First-principles data

r²SCAN gives Zr$_3$SbN (Cmcm, No. 63) an enthalpy of formation of -1.2 eV/atom.
r2SCAN+U predicts that AlCoBi$_2$O$_6$ (R3, No. 146) has an enthalpy of formation of -1.8 eV/atom.
r2SCAN+rVV10 gives BiSnLa$_4$Te$_2$ (P2/m, No. 10) a ρλ product along the least favorable axis of 34.9 ×10⁻¹⁶ Ω m².
r2SCAN+rVV10 gives La$_4$SrTe$_5$ (C2/m, No. 12) a λ at the reflectance dip of 500 nm and a reflectance R(λ$_{dip}$) of 11 %.